Calculated properties

Calculations on rhombohedral LiNiTe₂ (space group R-3m, rhombohedral) with r2SCAN yield a resistivity–mean free path product in the basal plane of 11.20 10⁻¹⁶ Ω m² and a bulk resistivity × MFP, c direction of 18.25 10⁻¹⁶ Ω m².
With PBEsol, we obtain for tetragonal ScSnTe (space group P4/nmm, tetragonal) a ΔE_f of -0.84 eV per atom.
Calculations on Ge2Sn3 (space group R3m) with GFN1-xTB (tight binding) yield a bulk modulus of 63 GPa.
Calculations on trigonal CsLiZrF₆ (space group P312, trigonal) with PET-MAD-S 1.6 (machine-learned potential) yield a second-order elastic constant C44 of 12.53 GPa, a ν_H of 0.320, a polycrystalline longitudinal sound velocity of 3.476 km s⁻¹, an isotropic aggregate V_S of 1.788 km s⁻¹ and an elastic-constant Debye temperature T_D of 225.4 K.